intermetallic MnPb2 [I4/mcm] | PBEsol (remark: not the ground state) | longitudinal wave velocity of the polycrystalline aggregate 2.636 km/s | vt (polycrystal) 1.509 km/s | elastic Debye temperature θD 177.2 K
cadmium tin oxide (CdSnO3) [R-3c] | PBEsol | longitudinal wave velocity of the polycrystalline aggregate 5.922 km/s | vt (polycrystal) 3.043 km/s | elastic Debye temperature θD 439.3 K; vs measured: CdSnO3 (perovskite structure, Pnma): longitudinal speed of sound 6.33 km/s (polycrystal), transverse speed of sound 3.38 km/s (polycrystal)
intermetallic MoNb [Fd-3m] | r²SCAN | longitudinal wave velocity of the polycrystalline aggregate 5.844 km/s | vt (polycrystal) 2.741 km/s | elastic Debye temperature θD 359.8 K; vs measured: Nb0.5Mo0.5 (alloy, bcc, Im-3m): Debye temperature 380 K (calorimetric)
GdYO2F2 [C2/m] | r²SCAN | longitudinal wave velocity of the polycrystalline aggregate 5.984 km/s | vt (polycrystal) 3.209 km/s | elastic Debye temperature θD 448.4 K